{"formula": "reduction of neutral [WO2Cl(OH)(H2O)2] to the monoanion [WOCl(OH)3(H2O)]⁻ in water", "xc": "PBE0-D3(BJ)/SMD//B3LYP-D4 with no outer waters and a literature proton hydration energy", "remark": "the same calculation in ωB97M-V/SMD missed its lab check; the method's mean absolute error on like measurements is 0.38 V", "standard-state reduction potential referenced to SHE [V]": -0.50}
{"formula": "aqueous [Cu(C6H8N3O2)(H2O)4]⁺/[Cu(C6H8N3O2)(H2O)] couple (one e⁻ consumed, 3 H2O released)", "case": "ligand, in any protonation state: L-histidinate", "xc": "ωB97M-V/C-PCM//B3LYP-D4 with no outer waters and a literature proton hydration energy", "remark": "the same calculation in ωB97M-V/SMD missed its lab check", "standard-state reduction potential referenced to SHE [V]": 0.35}